crystal; space group; case; method; remark; result
Nb2MoWSe8; Pm; -; r²SCAN+D3(BJ); doubtful: the cell may not be fully relaxed; energy of mixing from NbMoSe4 and NbWSe4 in the R3m structure -1.227 meV/atom
Mg2CdZn2Te5(100) surface; I-4m2, #119; 8.9 Å thick film; HSE06; -; electron affinity 3.28 eV
U2OsAl3; P6_3/mmc, #194; -; rVV10; -; net moment 0.82 μB/atom
Fe2NiAs; I-4; -; HSE06; -; "density of states within about 0.4 eV of the Fermi level 0.331 states/eV per atom; spin polarisation near the Fermi level -29.94 %; largest spin moment on one atom 3.061 μB"
Ti3Rh2In3; P-62m, #189; B(i)×, 24-atom cell, μi = μi(pure element); r²SCAN; -; defect formation energy 0.84 eV
Ca2Mg10AlIn2Ga; C2, #5; -; r²SCAN; -; highest zone-centre vibration of the computed cell 286.1 cm⁻¹
CsRb2ScF6; Fm-3m, #225; -; rSCAN; doubtful: it includes the strain energy of another functional's geometry; energy of formation -3.47 eV/atom
Cu4CrFeSn2S8; I-4m2; -; PBEsol+DMFT; -; "largest lasting moment of a d shell in the paramagnet 4.239 μB; largest instantaneous moment of a d shell 4.336 μB"